DFT results

| compound | symmetry | system | functional | frequency of the lowest Γ-point optical mode (negative values denote imaginary frequencies) [cm-1] |
|---|---|---|---|---|
| ScNbRu4 | F-43m | on the lattice of ScNbCo4 | HSE06 | -114.1 |